First-principles data

Task: estimate the hybrid DFT (HSE06) result for Bi₄Ca₂Ba₃ in C2/m.
Answer: theoretical band gap with spin-orbit coupling 0.00 eV

Task: estimate the r²SCAN+rVV10 result for C₁₁H₈Cl₂N₂O₂ in P-1.
Answer: electron density of states mass 3.8 m_e, effective density of conduction states at 300 K 1.9e+20 per cm³, distance to the next conduction band 0.05 eV, hole mass 5.1 m_e, hole density of states mass 4.0 m_e and effective density of valence states at 300 K 2e+20 per cm³

Task: estimate the r²SCAN+rVV10 shifted to the HSE06 gap result for barium triselenide in P2₁2₁2.
Answer: refractive index at long wavelengths 2.96, electronic permittivity 8.77, refractive index at 589 nm 2.96, birefringence at long wavelengths 1.151, birefringence at 589 nm 1.195 and onset of direct absorption at 1 per μm 1.35 eV

Task: estimate the DFT (r2SCAN) result for Ga₂ZnNi in Cmcm.
Answer: states at the Fermi level 0.24 per eV per atom

Q: What does r²SCAN shifted to the HSE06 gap give for rubidium disilicate in C2/c?
A: The onset of direct absorption at 1 per μm is 6.12 eV, the theoretical onset above band gap is 0.35 eV, the onset of direct absorption at 10 per μm is 7.83 eV, the direct absorption at 589 nm is 0.00 per μm and the efficiency of an ideal solar cell 0.5 μm thick by direct absorption is 0.0 %.

Q: What does DFT (r2SCAN) give for FeAs₄ in C2/c?
A: The energy of formation is -0.06 eV per atom.

Q: What does DFT (r2SCAN) give for Sc₅N₄ in R-3m?
A: The unscreened plasma energy of free electrons is 2.42 eV, the least unscreened plasma energy over polarisations is 1.29 eV, the lowest plasmon is 12.80 eV, the plasmonic quality −ε1/ε2 at 633 nm is 0.21, the sunlight absorbed by an opaque piece is 60 % and the daylight through a 10 nm film is 75 %.

Q: What does DFT (r2SCAN) give for PdRa₂O₄ in I4/mmm?
A: The states at the Fermi level is 0.52 per eV per atom.

Task: estimate the DFT (r2SCAN) result for ordered TiGe₀.₅Si₀.₅ in Amm2.
Answer: mean Bader charge (Ti) 1.25 e, mean Bader charge (Ge) -1.35 e and mean Bader charge (Si) -1.16 e

Task: estimate the r²SCAN+U result for hollandite-type manganese dioxide.
Answer: electrons per atom (filled shells, Mn 3d) 4.8, band centre from the valence band top (filled shells, Mn 3d) -4.03 eV, electrons per atom (filled shells, O 2p) 4.9 and band centre from the valence band top (filled shells, O 2p) -3.09 eV

Q: What does DFT (r2SCAN) give for Pd₅Ir in P-6m2?
A: The nearest neighbours (Ir–Pd) is 2.74 Å and the nearest neighbours (Pd–Pd) is 2.74 Å.

Task: estimate the r²SCAN+rVV10 result for C8H12ClNO6 in P-1.
Answer: mean Bader basin volume (C) 9.4 Å³, mean Bader basin volume (H) 4.6 Å³, mean Bader basin volume (O) 15.8 Å³, mean Bader basin volume (N) 11.9 Å³ and mean Bader basin volume (Cl) 5.5 Å³